Computed values

Calculations on WTeO6 (P21/c) with DFT (r2SCAN) (remark: doubtful: it includes the strain energy of another functional's geometry) yield a structural energy difference relative to the P4mm form of -43.92 meV/atom.
With DFT (PBEsol), we obtain for cubic BaTiO3 (Pm-3m) (started as Pm-3m) a structural energy difference relative to the P4mm form of 3.56 meV/atom.
Calculations on cubic PbTiO3 (Pm-3m) (started as Pmmm) with PBE+U yield a structural energy difference relative to the P4mm form of 25.48 meV/atom.
With DFT (PBE), we obtain for TiHfPb2O6 (R3m) a structural energy difference relative to the P4mm form of 11.99 meV/atom and a hole effective mass (harmonic mean over directions) of 0.668 m0.
Calculations on FeNi (R-3m) with EAM (force field) yield a structural energy difference relative to the P4mm form of -10.30 meV/atom.
With DFT (PBE), we obtain for SrTiO3 (R3m) a structural energy difference relative to the P4mm form of -0.38 meV/atom.
With WC, we obtain for ZnBi2TiO6 (Amm2) (remark: doubtful: it includes the strain energy of another functional's geometry) a structural energy difference relative to the P4mm form of 14.84 meV/atom.